DFT results

* tetragonal VTaO₄ (I4₁md): hybrid DFT (HSE06) heat of formation -2.92 eV/atom